Calculated properties

Task: estimate the ωB97M-V//ωB97X-D3(BJ) result for the gas-phase dissociative electron attachment e⁻ + CH2NMe2 → MeN=CH2 + CH3⁻ (parent molecule: dimethylaminomethyl radical) (remark: not checked against measurements).
Answer: 0 K thermochemical threshold energy 0.82 eV

Task: estimate the r2SCAN result for F at the coincidence interface of Mo(110) with bcc Ta(110) (substituting on the most open Mo site, one solute atom per 0.63 nm², matched at 9:8 surface cells, rotated by 19.5°, Ta strained by 1.1% and 1.1%) (remark: not checked against measurements; an idealized interface, with no sites tried inside the Ta; an atom of the conductor has entered the other material; a lower, rearranged form isn't counted; the solute relaxes over 1 Å off that site).
Answer: segregation energy relative to a substitutional site in bulk Mo (negative = favorable segregation) -2.12 eV

Q: What does scalar-relativistic r2SCAN give for an isolated system of one neutral strontium atom and one neutral lanthanum atom (energetically most favorable electronic state identified)?
A: The E$_{HOMO}$ at R = 1.4 Å is -3.52 eV, the E$_{HOMO}$ at R = 1.5 Å is -3.26 eV, the E$_{HOMO}$ at R = 1.6 Å is -3.21 eV, the E$_{HOMO}$ at R = 1.8 Å is -2.79 eV, the E$_{HOMO}$ at R = 2 Å is -2.47 eV and the E$_{HOMO}$ at R = 2.2 Å is -2.44 eV.

Task: estimate the RPBE + dilute-defect thermodynamics result for antisite W on the Al sublattice in hexagonal Al$_{5}$W (space group No. 182) (Al site, Wyckoff 2b) (remark: not checked against measurements).
Answer: effective E$_{f}$ of the defect in stoichiometric material at low T 1.50 eV

Q: What does HSE06 give for Cl on C's site next to interstitial H in 4H-SiC (space group P63mc) (4H polytype, charge -1, spin 1/2, on the hexagonal site of C, about C1 symmetry, nucleus: H with 1 Si at 1.49 Å, part of the defect, 5.26 Å from the atom with the most spin)?
A: The isotropic component of the ¹H hyperfine tensor is -0.22 MHz, the ¹H anisotropic hyperfine constant b (A∥ = a + 2b) is 0.28 MHz and the Voronoi spin population of the atom is 0.000 electrons.

Task: estimate the ωB97X-D3(BJ) result for the transition state of the gas-phase ligand exchange Si(CH3)3(N(CH3)2) + SiH2Cl2 → SiCl(CH3)3 + SiH2ClN(CH3)2 (singlet path).
Answer: Si···N separation in the nascent bond 1.84 Å and Si–N Mayer bond order (forming bond) 0.81

Task: estimate the HSE06 (partly with r2SCAN force constants) + T-matrix and Boltzmann transport result for the Fe interstitial in GaAs (neutral defect with 2 unpaired electrons, concentration 1 × 10²⁰ cm⁻³) (remark: the same calculation in r2SCAN missed its lab check; leaves out scattering by the defect's spin or reorientation).
Answer: κ$_{L}$ reduction at room temperature 32 % and excess thermal resistivity at room temperature 10 m K/kW

Q: What does r2SCAN + a Boltzmann size-effect model give for CaCu4In (space group F-43m) ((110) top surface, current along [1-10], single crystal with fully diffuse surfaces) (remark: not checked against measurements; its bulk resistivity comes from a calculation that missed its lab check)?
A: The square-wire resistivity at 295 K and 5 nm linewidth is 37.2 uOhm cm, the square-wire resistivity at 295 K and 10 nm linewidth is 25.6 uOhm cm and the square-wire resistivity at 295 K and 20 nm linewidth is 19.8 uOhm cm.

Task: estimate the transition-state theory on HSE06-D3(BJ) on r2SCAN+rVV10 geometries result for one HCl molecule on suspended single-layer h-BN with a tetravacancy (one N plus its three neighbors) whose 6 edge atoms are substituted with O (remark: not checked against measurements; rough, by a factor of ten or more; no tunnelling).
Answer: log₁₀ of the per-pore translocation rate in s⁻¹ from gas at 25 °C and 1 bar -24.8 and log₁₀ of the per-pore translocation rate in s⁻¹ from gas at 400 °C and 1 bar -8.2

Task: estimate the rev-vdW-DF2//r2SCAN+rVV10 result for the etch reaction SnF4(s) + pyridine(g) → SnF4(py)(g) (py = pyridine) of bulk solid SnF$_{4}$ (space group I4/mmm) (remark: only r2SCAN+rVV10 has a lab check's verdict).
Answer: overall reaction energy per removed atom 0.18 eV

Task: estimate the PBEsol on HSE06 geometries result for the Mo interstitial in monoclinic HfO$_{2}$ (space group No. 14) (charge +3, spin 1/2, about C1 symmetry, nucleus: Mo with 7 O at 2.03 to 2.29 Å and 1 Hf at 2.50 Å, part of the defect and with the most spin) (remark: not checked against measurements; the sign means little, as η is near 1).
Answer: molybdenum-95 NQCC -8.49 MHz

Task: estimate the PBE0-D3(BJ)/SMD//B3LYP-D4 result for the GeH(GeH$_{3}$)(OH)-GeH$_{3}$ + HF reaction in water (Ge-Ge cleavage, Ge cluster model) (3 more waters included explicitly, 1 mol dm⁻³ etchant, proceeds directly with no adduct) (remark: this method missed its lab check; the change with temperature is unreliable; ωB97M-V's barriers for Ge and SiGe are far above those from measured etch rates).
Answer: lg(k/s⁻¹) per bond from Eyring theory at 80 °C and c(etchant) = 1 mol/L -8.6